Calculated properties

A surface O atom (bonded to H and 2 Hf; donating an H bond to S; 0.4 Å below the adsorbate-free surface's top heavy atom) beside reacted H2S (split into SH (on Hf) and H (on O)) on clean a-HfO<sub>2</sub> slab (coverage 0.84 per nm²) was studied in r²SCAN on r²SCAN+rVV10 geometries (remark: one small patch, and a learned potential made the glass; other products may be lower), where its net Bader charge of the oxygen atom in the ground state equals -1.36 e and its QTAIM charge of O in the presence of the core hole, including the hole's charge equals -0.82 e. Within r²SCAN, the Mg-vacancy pair (Mg<sub>Zr</sub>–V<sub>O</sub>) in m-ZrO<sub>2</sub> (charge -2, on the O site with 4 Zr at 2.15 to 2.27 Å) (remark: the vacancy's electrons may be shared out unevenly) is found to have a Bader atomic charge at a single O site (distance to defect centre: 2.1 Å) of -1.40 e, a Bader atomic charge at a single O site (distance to defect centre: 2.2 Å) of -1.40 e, a Bader atomic charge at a single O site (distance to defect centre: 2.3 Å) of -1.33 e, a Bader atomic charge at a single O site (distance to defect centre: 2.4 Å) of -1.32 e, a Bader charge of one Zr atom 2.7 Å from the defect center (lower value of the 2 types at that distance) of 2.11 e and a Zr QTAIM charge (single atom, 2.7 Å from the defect centre, higher-valued of 2 site types there) of 2.35 e. An O atom (in C2HF3O2; bonded to H and C; donating an H bond to O) of reacted CF3COOH (turned into C3H4F3O2 (with CH3 from the slab, on Si)) on amorphous SiO<sub>2</sub> bearing 2.1 trimethylsiloxy (OSiMe3) groups and 2.1 OH per nm² (coverage 0.69 per nm²) was studied in r²SCAN on r²SCAN+rVV10 geometries (remark: one small patch, and a learned potential made the glass; the surface is metastable, as it has a lower form; other products may be lower), where its net Bader charge of the oxygen atom in the ground state equals -1.18 e, its QTAIM charge of O in the presence of the core hole, including the hole's charge equals -0.73 e and its change in adsorbate Bader electron population from the ground state to the core-hole state (overestimates electron transfer) equals 0.29.